First-principles data

Calculations on the (010) surface of VNiGe (P21/m) (12.1 Å film) with LDA yield a density of states N(E) averaged over approximately EF ± 0.2 eV of 0.795 states/eV per atom.